Computed values

VNbCaO₆ [Cm, #8] by r2SCAN, of the electrons alone => linear birefringence 0.301, optical refractive index 2.109
SnCsS₃ [P1̄, #2] by r2SCAN, of the electrons alone => linear birefringence 0.414, optical refractive index 2.164